Relaxed structures from a DFT study of Mo((CH3)3CN)2(N(CH3)2)2 adsorbed on Mo(321) precovered with 5.4 Si per nm²

They can include metastable forms and reference structures, such as a clean host or a free molecule. Learned potentials proposed many of the starting structures, and made any amorphous part.

A slab (C12H30Mo100N4Si9), relaxed in rev-vdW-DF2 with the first 45 atoms held:
155
Lattice="13.6343 0 0 -5.9991 12.2436 0 0 0 30" pbc="T T F"
Mo 0 0 6
Mo 2.363 1.36 6
Mo 4.727 2.721 6
Mo 7.09 4.081 6
Mo 9.453 5.442 6
Mo -1.818 6.802 6
Mo 0.545 8.162 6
Mo 2.909 9.523 6
Mo 5.272 10.883 6
Mo 9.271 0.291 6.841
Mo 11.635 1.652 6.841
Mo 0.364 3.012 6.841
Mo 2.727 4.373 6.841
Mo 5.09 5.733 6.841
Mo 7.453 7.093 6.841
Mo -3.818 8.454 6.841
Mo -1.454 9.814 6.841
Mo 0.909 11.175 6.841
Mo 4.908 0.583 7.683
Mo 7.272 1.943 7.683
Mo 9.635 3.304 7.683
Mo -1.636 4.664 7.683
Mo 0.727 6.025 7.683
Mo 3.09 7.385 7.683
Mo 5.454 8.745 7.683
Mo 7.817 10.106 7.683
Mo -3.454 11.466 7.683
Mo 0.545 0.875 8.525
Mo 2.909 2.235 8.525
Mo 5.272 3.595 8.525
Mo 7.635 4.956 8.525
Mo 9.998 6.316 8.525
Mo -1.272 7.677 8.525
Mo 1.091 9.037 8.525
Mo 3.454 10.397 8.525
Mo 5.817 11.758 8.525
Mo 9.817 1.166 9.366
Mo 12.18 2.526 9.366
Mo 0.909 3.887 9.366
Mo 3.272 5.247 9.366
Mo 5.636 6.608 9.366
Mo 7.999 7.968 9.366
Mo -3.272 9.328 9.366
Mo -0.909 10.689 9.366
Mo 1.454 12.049 9.366
Mo 3.092 0.091 10.2
Mo 5.451 1.459 10.2
Mo 7.811 2.816 10.179
Mo 10.178 4.181 10.166
Mo -1.086 5.538 10.179
Mo 1.28 6.896 10.197
Mo 3.626 8.25 10.199
Mo 5.988 9.604 10.189
Mo -5.282 10.968 10.172
Mo 3.472 3.154 11.047
Mo 12.375 0.432 11.068
Mo 1.101 1.8 11.061
Mo 5.815 4.528 11.075
Mo 8.2 5.902 11.061
Mo -3.067 7.255 11.074
Mo -0.699 8.617 11.073
Mo 1.648 9.972 11.08
Mo 4.009 11.317 11.081
Mo 8.043 0.715 11.917
Mo 10.428 2.064 11.899
Mo -0.864 3.423 11.889
Mo 1.519 4.775 11.923
Mo 8.589 8.862 11.918
Mo -2.675 10.234 11.911
Mo -0.315 11.617 11.934
Mo 3.852 6.126 11.96
Mo 6.191 7.505 11.955
Mo 8.349 3.676 12.592
Mo 10.724 5.041 12.636
Mo -0.546 6.4 12.637
Mo -4.76 11.809 12.604
Mo 3.622 0.99 12.678
Mo 5.983 2.36 12.676
Mo 1.816 7.756 12.693
Mo 4.135 9.094 12.661
Mo 6.498 10.464 12.654
Mo 1.644 2.598 13.54
Mo 12.934 1.259 13.623
Mo 6.434 5.366 13.597
Mo 8.778 6.721 13.614
Mo -2.508 8.114 13.622
Mo -0.163 9.516 13.614
Mo 2.208 10.852 13.64
Mo 4.579 12.171 13.626
Mo 4.019 3.971 13.766
Mo 6.103 0.372 14.321
Mo 8.542 1.664 14.283
Mo 10.921 2.968 14.278
Mo -0.41 4.354 14.304
Mo 6.698 8.421 14.324
Mo -4.555 9.805 14.292
Mo -2.203 11.223 14.323
Mo 1.95 5.663 14.43
Mo 4.381 6.97 14.637
Si 1.618 0.347 14.934
Si 8.888 4.464 14.898
Si -0.078 7.289 14.935
Si 6.563 3.211 15.042
Si -2.486 5.857 14.995
Si 2.335 8.628 14.98
Si 4.649 9.945 14.963
Si 6.958 11.251 15.021
Si 3.779 1.725 15.273
H 1.085 3.081 16.189
Mo 4.018 4.428 16.314
H -0.153 4.411 16.488
N 1.898 5.019 16.529
N 4.524 6.317 16.611
H 6.737 7.538 16.649
C 0.874 4.002 16.744
N 6.22 3.644 16.83
H 7.083 5.573 16.767
N 3.541 2.498 16.872
H 5.894 1.592 17.246
H 8.189 4.287 17.327
H 2.209 6.955 17.289
H 4.116 9.088 17.307
C 7.146 4.659 17.356
H 1.772 0.224 17.526
C 1.623 6.068 17.52
H 0.553 6.346 17.487
H 7.52 2.187 17.65
H -1.703 12.219 17.61
H 0.979 1.797 17.722
C 6.444 2.443 17.654
C 6.374 7.651 17.691
H 0.765 3.756 17.816
C 4.916 7.106 17.84
H 6.419 8.722 17.93
C 1.764 1.151 18.117
C 4.058 8.36 18.126
C 3.178 1.79 18.154
H 7.092 7.13 18.337
H 3.004 8.142 18.332
H 6.914 4.867 18.41
C 4.093 0.586 18.505
H 1.852 5.712 18.543
H 6.135 2.63 18.694
H 5.174 5.209 18.939
H 5.042 0.874 18.964
H 4.472 8.839 19.026
H 1.487 0.872 19.145
H 2.502 3.621 19.141
C 4.774 6.217 19.094
H -2.433 12.189 19.226
C 3.227 2.809 19.3
H 4.227 3.255 19.388
H 3.719 6.116 19.378
H 5.306 6.673 19.943
H 2.986 2.322 20.257

A slab (C12H30Mo100N4Si9), relaxed in rev-vdW-DF2 with the first 45 atoms held:
155
Lattice="13.6343 0 0 -5.9991 12.2436 0 0 0 30" pbc="T T F"
Mo 0 0 6
Mo 2.363 1.36 6
Mo 4.727 2.721 6
Mo 7.09 4.081 6
Mo 9.453 5.442 6
Mo -1.818 6.802 6
Mo 0.545 8.162 6
Mo 2.909 9.523 6
Mo 5.272 10.883 6
Mo 9.271 0.291 6.841
Mo 11.635 1.652 6.841
Mo 0.364 3.012 6.841
Mo 2.727 4.373 6.841
Mo 5.09 5.733 6.841
Mo 7.453 7.093 6.841
Mo -3.818 8.454 6.841
Mo -1.454 9.814 6.841
Mo 0.909 11.175 6.841
Mo 4.908 0.583 7.683
Mo 7.272 1.943 7.683
Mo 9.635 3.304 7.683
Mo -1.636 4.664 7.683
Mo 0.727 6.025 7.683
Mo 3.09 7.385 7.683
Mo 5.454 8.745 7.683
Mo 7.817 10.106 7.683
Mo -3.454 11.466 7.683
Mo 0.545 0.875 8.525
Mo 2.909 2.235 8.525
Mo 5.272 3.595 8.525
Mo 7.635 4.956 8.525
Mo 9.998 6.316 8.525
Mo -1.272 7.677 8.525
Mo 1.091 9.037 8.525
Mo 3.454 10.397 8.525
Mo 5.817 11.758 8.525
Mo 9.817 1.166 9.366
Mo 12.18 2.526 9.366
Mo 0.909 3.887 9.366
Mo 3.272 5.247 9.366
Mo 5.636 6.608 9.366
Mo 7.999 7.968 9.366
Mo -3.272 9.328 9.366
Mo -0.909 10.689 9.366
Mo 1.454 12.049 9.366
Mo 3.089 0.094 10.181
Mo 5.455 1.455 10.213
Mo 7.804 2.803 10.191
Mo 10.177 4.17 10.176
Mo -1.095 5.533 10.177
Mo 1.27 6.894 10.177
Mo 3.631 8.258 10.18
Mo 5.99 9.623 10.185
Mo -5.278 10.98 10.182
Mo 12.373 0.454 11.074
Mo 1.108 1.806 11.074
Mo 3.479 3.164 11.081
Mo 5.836 4.517 11.079
Mo 8.198 5.89 11.063
Mo -3.072 7.255 11.069
Mo -0.709 8.608 11.074
Mo 1.647 9.969 11.073
Mo 4.008 11.336 11.078
Mo 8.002 0.702 11.949
Mo 10.381 2.057 11.947
Mo -0.865 3.429 11.915
Mo 1.504 4.788 11.909
Mo 3.874 6.15 11.912
Mo 6.239 7.516 11.911
Mo 8.603 8.878 11.917
Mo -2.671 10.225 11.922
Mo -0.318 11.594 11.919
Mo 3.632 0.938 12.64
Mo 8.34 3.669 12.614
Mo 10.698 5.041 12.639
Mo -0.571 6.392 12.641
Mo 1.791 7.751 12.638
Mo 4.145 9.104 12.64
Mo 6.509 10.477 12.65
Mo -4.763 11.84 12.643
Mo 6.012 2.332 12.761
Mo 12.928 1.278 13.631
Mo 1.647 2.646 13.616
Mo 4.02 4.008 13.618
Mo 6.414 5.358 13.628
Mo 8.773 6.746 13.611
Mo -2.498 8.078 13.645
Mo -0.148 9.445 13.616
Mo 2.201 10.811 13.619
Mo 4.571 12.151 13.595
Mo 10.888 3.039 14.287
Mo -0.374 4.367 14.299
Mo 1.981 5.717 14.288
Mo 4.369 7.054 14.292
Mo 6.73 8.439 14.296
Mo -4.554 9.792 14.296
Mo -2.209 11.15 14.282
Mo 6.188 0.254 14.546
Mo 8.491 1.719 14.55
Si 4.042 1.795 14.93
Si 8.73 4.536 14.932
Si 1.705 0.408 14.987
Si -2.519 5.821 15.014
Si -0.117 7.188 15.004
Si 2.293 8.532 14.977
Si 4.638 9.876 14.976
Si 6.999 11.271 15
Si 6.442 3.286 15.195
H 5.338 5.769 16.59
H 10.889 0.391 16.688
N 9.126 1.556 16.73
H 3.39 11.692 16.663
H 3.914 4.702 16.75
H 1.623 10.706 16.772
N -0.057 12.019 16.766
H 0.046 9.905 16.851
H 10.796 2.846 17.032
N 6.172 3.132 16.987
C 9.864 0.334 17.095
H -2.018 11.246 17.059
Mo 7.104 1.454 17.185
C 0.62 10.781 17.204
H 4.127 0.76 17.313
C 4.748 5.164 17.301
H 9.213 3.599 17.364
C 9.783 2.667 17.451
C -1.36 12.045 17.462
H 7.396 5.36 17.931
C 5.621 4.103 17.98
H 4.333 5.837 18.068
H 9.92 0.232 18.19
H 0.687 10.751 18.307
H 9.898 2.404 18.519
H 3.872 2.914 18.487
H -1.221 11.864 18.541
C 6.803 4.801 18.671
N 7.29 1.164 18.938
C 4.745 3.355 18.993
H 7.453 4.067 19.166
H 6.437 5.513 19.427
H 5.311 2.555 19.483
H 4.379 4.054 19.761
H 2.535 11.167 19.799
H 9.644 0.261 20.207
C 7.524 0.797 20.321
H 0.035 11.437 20.405
C 2.684 12.035 20.456
H 8.745 2.566 20.713
H 5.375 0.812 20.766
C 6.244 0.153 20.896
C 7.859 2.066 21.128
H 7.02 2.775 21.114
H 2.742 11.679 21.496
H 0.379 12.209 21.972
H 8.07 1.798 22.174

A slab (C12H30Mo100N4Si9), relaxed in rev-vdW-DF2 with the first 45 atoms held:
155
Lattice="13.6343 0 0 -5.9991 12.2436 0 0 0 30" pbc="T T F"
Mo 0 0 6
Mo 2.363 1.36 6
Mo 4.727 2.721 6
Mo 7.09 4.081 6
Mo 9.453 5.442 6
Mo -1.818 6.802 6
Mo 0.545 8.162 6
Mo 2.909 9.523 6
Mo 5.272 10.883 6
Mo 9.271 0.291 6.841
Mo 11.635 1.652 6.841
Mo 0.364 3.012 6.841
Mo 2.727 4.373 6.841
Mo 5.09 5.733 6.841
Mo 7.453 7.093 6.841
Mo -3.818 8.454 6.841
Mo -1.454 9.814 6.841
Mo 0.909 11.175 6.841
Mo 4.908 0.583 7.683
Mo 7.272 1.943 7.683
Mo 9.635 3.304 7.683
Mo -1.636 4.664 7.683
Mo 0.727 6.025 7.683
Mo 3.09 7.385 7.683
Mo 5.454 8.745 7.683
Mo 7.817 10.106 7.683
Mo -3.454 11.466 7.683
Mo 0.545 0.875 8.525
Mo 2.909 2.235 8.525
Mo 5.272 3.595 8.525
Mo 7.635 4.956 8.525
Mo 9.998 6.316 8.525
Mo -1.272 7.677 8.525
Mo 1.091 9.037 8.525
Mo 3.454 10.397 8.525
Mo 5.817 11.758 8.525
Mo 9.817 1.166 9.366
Mo 12.18 2.526 9.366
Mo 0.909 3.887 9.366
Mo 3.272 5.247 9.366
Mo 5.636 6.608 9.366
Mo 7.999 7.968 9.366
Mo -3.272 9.328 9.366
Mo -0.909 10.689 9.366
Mo 1.454 12.049 9.366
Mo 3.086 0.097 10.177
Mo 5.446 1.465 10.184
Mo 7.811 2.818 10.186
Mo 10.177 4.176 10.187
Mo -1.092 5.538 10.21
Mo 1.264 6.886 10.191
Mo 3.633 8.249 10.183
Mo 5.993 9.61 10.179
Mo -5.276 10.972 10.177
Mo 12.379 0.439 11.069
Mo 1.103 1.803 11.069
Mo 3.459 3.175 11.081
Mo 5.827 4.534 11.078
Mo 8.202 5.885 11.077
Mo -3.069 7.24 11.075
Mo -0.708 8.597 11.071
Mo 1.659 9.972 11.06
Mo 4.021 11.332 11.073
Mo 8.055 0.717 11.918
Mo 10.414 2.062 11.919
Mo -0.868 3.419 11.907
Mo 6.22 7.503 11.928
Mo 8.597 8.863 11.912
Mo -2.671 10.232 11.907
Mo -0.309 11.605 11.905
Mo 1.454 4.776 11.955
Mo 3.828 6.132 11.96
Mo 3.606 0.945 12.633
Mo 5.961 2.321 12.649
Mo 1.801 7.753 12.624
Mo 4.147 9.109 12.649
Mo 6.52 10.463 12.643
Mo -4.749 11.825 12.627
Mo 8.335 3.678 12.657
Mo 10.734 5.024 12.655
Mo -0.531 6.415 12.719
Mo 12.945 1.262 13.593
Mo 1.66 2.649 13.613
Mo 4.009 4.002 13.612
Mo 6.389 5.355 13.615
Mo 8.75 6.723 13.626
Mo -2.514 8.078 13.63
Mo -0.13 9.496 13.59
Mo 2.226 10.832 13.616
Mo 4.588 12.157 13.631
Mo 6.171 0.282 14.301
Mo 8.527 1.625 14.297
Mo 10.877 2.971 14.306
Mo 6.725 8.447 14.298
Mo -4.545 9.787 14.294
Mo -2.175 11.138 14.296
Mo 4.343 7.077 14.357
Mo -0.374 4.273 14.489
Mo 1.902 5.824 14.588
Si 2.232 8.626 14.924
Si 1.751 0.35 14.955
Si 4.081 1.738 14.979
Si 6.452 3.116 14.999
Si 8.813 4.492 15.007
Si -2.419 5.844 14.954
Si 4.603 9.917 15.003
Si 6.985 11.265 14.999
Si -0.174 7.423 15.078
H 4.727 5.669 16.067
H 11.568 2.295 16.578
N -0.384 3.606 16.628
H 1.591 2.82 16.684
N 2.072 5.591 16.792
H 4.252 7.311 16.794
H 0.29 1.613 16.868
C 4.463 6.243 16.991
N -0.487 7.611 16.953
H -2.14 8.942 17.041
C 0.609 2.635 17.133
H 3.764 3.53 17.12
H 11.202 3.989 17.104
Mo 0.234 5.544 17.137
H -2.584 7.218 17.092
C 11.942 3.182 17.154
H 1.479 8.36 17.31
C -1.843 7.951 17.433
H 0.187 9.589 17.351
H 5.365 6.205 17.621
C 0.443 8.549 17.624
C 3.269 5.578 17.688
C 3.625 4.126 18.033
H 0.681 2.706 18.235
H 12.037 2.845 18.203
H -1.837 7.976 18.534
H 2.834 3.668 18.643
H 4.566 4.098 18.605
H 0.369 8.419 18.715
H 2.811 7.414 18.79
N -0.159 5.453 18.87
C 3.011 6.352 18.989
H 2.157 5.925 19.527
H 3.903 6.289 19.63
H 11.134 4.263 19.69
H -2.686 6.033 19.655
C -2.213 5.197 20.189
C -0.682 5.363 20.215
H -0.291 3.219 20.373
H -0.801 7.523 20.541
C -0.035 4.146 20.904
H 1.06 4.246 20.921
C -0.323 6.644 20.995
H 0.763 6.806 21.012
H 11.026 5.175 21.216
H -0.395 4.064 21.94
H -0.679 6.56 22.033
